First-principles data

formula, symmetry, case, theory, remark, result
LiF (100), -, "ligand transfer F* + SnCl4 → Cl* + SnFCl3, which hands Cl to a top Li atom (originally bonded to 5 F), A = 1.18 nm² per surface cell", ωB97M-V//r²SCAN+rVV10, r2SCAN+rVV10 missed its lab check on barriers; no saddle was found, "activation energy E_a, referenced to the adsorbed state 1.10 eV; overall barrier including desorption (largest rise from any state to a later one) 1.10 eV"
H-passivated 2×1 Si(100) surface with each dimer atom capped by a single H, -, "one impact of a neutral 5 eV H atom, normal incidence, aimed 0.1 Å from the highest Si atom, on a line passing 0.58 Å from an H 1.4 Å above the top and 0.10 Å from an Si at the top, slab at 0 K, at the moment of greatest force on the projectile", r²SCAN molecular dynamics, "one trajectory, not a mean", force on the bombarding species 13.9 eV/Å; projectile–Si nearest-neighbor distance 1.14 angstrom; vertical distance of the projectile below the host's top atom (negative above it) -1.05 angstrom
an O vacancy near the interface of amorphous La2O3 on amorphous HfO2, -, "4.9 Å into the amorphous La2O3 from interface 1, at a site bonded to 4 La", TASK, one site in one model; not converged with the cell's size; the same calculation in HSE06 missed its lab check, (+1/0) charge transition level above the VBM of amorphous La2O3 3.68 eV
MgO, Fm-3m, "Hg_Mg, total magnetic moment 1 μB for q = -1 and 0 μB for q = -2", hybrid DFT (HSE06), such values missed their lab check, "spectral width of the emission at T = 0 K (h⁺ capture, initial q = -2) 0.68 eV"
SnO2 glass, -, "one He atom, lowest-energy site in one cell, centered 1.9 Å from the nearest atom of the pristine glass, shortest contact He–O 2.27 Å", r²SCAN on r²SCAN+rVV10 geometries, not checked against measurements; a learned potential made the glass, E(host + dissolved gas) − E(host) − E(free gas) 0.50 eV
one Zr solute atom at a substitutional site 3.4 Å under the FM Ni(100) surface, -, -, r²SCAN+rVV10 on rescaled rev-vdW-DF2 geometries, the same calculation in rev-vdW-DF2 missed its lab check on pure metals, Zr-on-Ni substitutional formation energy E_form with chemical potentials from the elemental solids (Ni ferromagnetic) -0.46 eV; energy of the impurity at this site relative to the same kind of site 5.2 Å deep (negative means more stable here) 0.04 eV
pristine (110) surface of rutile GeO2, -, "ordered monolayer of the thiol C6H6S (R-SH → RS* + H*, R = phenyl, H* on a surface anion), surface density 2.8 molecules per nm², 1 in each cell", rev-vdW-DF2, this kind of calculation missed its lab check; sensitive to the slab's thickness; such changes were mostly too negative, WF shift vs. uncoated substrate (flat-band vacuum-level step) -1.67 eV
amorphous ternary oxide containing gallium and zinc in a mole ratio of 1 to 1, -, "Zn atom (bonded to 4 O; 2.69 Å from the defect) at interstitial H (charge -1; as H on metal; nearest metals Ga at 1.6 Å, Zn at 1.7 Å, Zn at 2.7 Å, Ga at 2.7 Å and Ga at 3.2 Å)", DFT (r2SCAN), such values missed their lab check; a learned potential made the glass; usually not the lowest form at this charge; includes a lasting rearrangement of the glass, electric quadrupole interaction constant C_Q(⁶⁷Zn) -29.6 MHz; quadrupolar asymmetry parameter η_Q 0.69
MoP, P-6m2, "unsupported 3.02-nm-thick nanosheet with (0001) faces, made, 19 atomic layers, Mo-terminated on both sides, ordered H adlayer of 5.5 atoms/nm² on the top surface", DFT (r2SCAN), -, adsorption height of H relative to the highest film atom 0.75 angstrom; d_min(H_ads–Mo) 2.02 angstrom
the reaction CH2CC* → CH2* + C2* on Si/Ti-terminated Ti5Si3(0001), -, -, RPBE//rev-vdW-DF2, not checked against measurements; the program warned about an electronic state; an adsorbed atom has sunk below the surface, reaction energy with each species adsorbed separately -1.16 eV
clean monoclinic HfO2(-111) slab, -, "I atom (in I3Si; bonded to Si, and to Hf of the surface; one of 2 alike) of reacted SiI4 (split into I3Si (on Hf and O) and I (on Hf)), coverage = 0.76/nm2", r²SCAN+rVV10, other products may be lower, I–Si bond length 2.48 angstrom; I–Hf(surf) bond length 3.39 angstrom; z coordinate relative to the highest non-hydrogen atom of the slab without adsorbate 2.0 angstrom
hexagonal La2O3, P-3m1, "Ge on La's site next to a vacancy of O, charge -1, on the O site with 4 La at 2.37 to 2.45 Å, atom: O with 3 La at 2.29 to 2.33 Å, 3.3 Å from the defect", DFT (r2SCAN), -, ground-state q_Bader(O) -1.34 e; shift in the QTAIM atomic charge of O from its value in the defect-free crystal 0.03 e
monoclinic O2Zr, -, "Cl_O-Y_Zr complex, charge -1, spin 1/2, on the O site with 3 Zr at a mean 2.09 Å, about C1 symmetry, nucleus: Y with 6 O at 2.16 to 2.35 Å and 1 Cl at 2.67 Å, part of the defect, 3.65 Å from the atom with the most spin", PBEsol on HSE06 geometries, hardly checked against measurements for such a metal; the isotropic part lacks core polarization, ⁸⁹Y isotropic hyperfine coupling constant 0.33 MHz; Y-89 axial HFCC b (A∥ = a_iso + 2b) 0.08 MHz
an extra Rh atom in amorphous AlN, -, mean over cells' lowest sites, DD-PBE0 on r²SCAN geometries, not checked against measurements; a learned potential made the glass, (+/0) thermodynamic transition level above the valence band edge 1.88 eV; (0/−) thermodynamic transition level above the valence band edge 2.16 eV
Ru2Si, Pnma, "freestanding NW (wire axis ∥ [010], D = 0.61 nm), wire stoichiometry Ru6Si3, 9 atoms in the 1D unit cell, temperature 300 K, axial current flow", DFT (r2SCAN), "not checked against measurements; magnetic here, unlike the bulk, perhaps spuriously; a lower magnetic state may have been missed", Sharvin conductance at a Fermi-level offset of -0.2 eV 3.09 G₀; Sharvin conductance at a Fermi-level offset of -0.1 eV 2.33 G₀; Sharvin conductance at a Fermi-level offset of +0.1 eV 2.28 G₀; Sharvin conductance at a Fermi-level offset of +0.2 eV 2.24 G₀
Bi-doped diamond (Fd-3m) with [Bi] = 5.5×10²¹ cm⁻³ (3.12 at.% on C sites), -, "periodic dopants in the neutral charge state, lattice vectors of the r2SCAN-relaxed undoped host, spin-orbit effects omitted", LAK on r²SCAN geometries, not checked against measurements; its carriers are neither clearly free nor bound, "Bi p level centre in the valence band, measured from the valence-band maximum -1.54 eV; bottom of the Bi p level in the valence band (above the valence band edge) -1.88 eV; bismuth p band top in the valence band above the valence band edge -1.16 eV; occupation of the Bi p level in the valence band 100 %; share on Bi of the Bi p level in the valence band 28 %"